Computed values

Calculations on Sr3In2Ge4 in C2/m (on the lattice of Ba3In2Ge4) with DFT-r2SCAN yield a mean distance to the nearest neighbour of 2.911 Å and a mean distance from the Sr site to its first shell of neighbours of 3.488 Å. Calculations on pyrite-type GeN2 in Pa-3, No. 205 (+1% (001) biaxial strain, out-of-plane dimension fixed) with DFT-r2SCAN yield a mean distance to the nearest neighbour of 1.644 Å, a shortest distance from N to its first shell of neighbours of 1.460 Å and a longest distance from N to its first shell of neighbours of 1.460 Å. Calculations on Y4AuZn in P4/mmm, No. 123 (+2.4% (001) biaxial strain, out-of-plane dimension fixed) with DFT-r2SCAN yield a mean distance to the nearest neighbour of 3.111 Å, a shortest distance from Zn to its first shell of neighbours of 3.104 Å and a longest distance from Zn to its first shell of neighbours of 3.104 Å. With DFT-PBEsol, we obtain for VB in Pnma, No. 62 (in the MnB lattice) a mean distance to the nearest neighbour of 1.955 Å and a mean distance from the V site to its 7 nearest neighbours of 2.157 Å. With DFT-PBEsol, we obtain for CrHf2NbN4 in C2/m, No. 12 (in the CrTi2NbN4 lattice) a mean distance to the nearest neighbour of 2.065 Å and a mean distance from the Hf site to its 6 nearest neighbours of 2.139 Å. With rev-vdW-DF2, we obtain for CdN6 in P21/c (on the lattice of ZnN6) a mean distance to the nearest neighbour of 1.327 Å and a mean distance from the Cd site to its 4 nearest neighbours of 2.321 Å. With DFT-r2SCAN, we obtain for ordered In0.5Al0.5P0.5Sb0.5 in P21/m, No. 11 (+2% (001) biaxial strain, out-of-plane dimension fixed) a mean distance to the nearest neighbour of 2.598 Å, a shortest distance from Al to its first shell of neighbours of 2.403 Å and a longest distance from Al to its first shell of neighbours of 2.580 Å. Calculations on C8H18N2Se4 in C2/m (on the lattice of C8H18N2S4) with HSE06+D3 yield a mean distance to the nearest neighbour of 1.199 Å and a mean distance from the Se site to its first shell of neighbours of 1.818 Å.